Simulation summary

Within r2SCAN+rVV10, MgCdZn2S4 (I-4) (temperature: 300) is found to have a r2SCAN-BTE phonon thermal conductivity at 300 K, maximised over all directions of 10.17 W/m-K, a directionally averaged lattice thermal conductivity κ<sub>l</sub> at 300 K for a monoisotopic composition (Peierls–Boltzmann equation, r2SCAN) of 10.14 W/m-K, a relative weight of four-phonon processes in the scattering of heat-conducting phonons at 300 K (r2SCAN Boltzmann transport) of 14.5 %, a phonon mean free path at 50% cumulative lattice thermal conductivity at 300 K (BTE, r2SCAN) of 201.2 nm, a r2SCAN phonon thermal conductivity in the a direction at 300 K from Boltzmann transport theory of 10.17 W/m-K and a κ<sub>L</sub> along b at 300 K (r2SCAN, phonon BTE) of 10.17 W/m-K. Within r²SCAN, Hg<sub>2</sub>SiS<sub>4</sub> (I-42m) is found to have a r2SCAN-BTE phonon thermal conductivity at 300 K, maximised over all directions of 0.55 W/m-K. LaCuTeS (P2<sub>1</sub>/c) was studied in r²SCAN, where its r2SCAN-BTE phonon thermal conductivity at 300 K, maximised over all directions equals 2.23 W/m-K. Within r²SCAN, pyrochlore lanthanum zirconate is found to have a r2SCAN-BTE phonon thermal conductivity at 300 K, maximised over all directions of 2.34 W/m-K.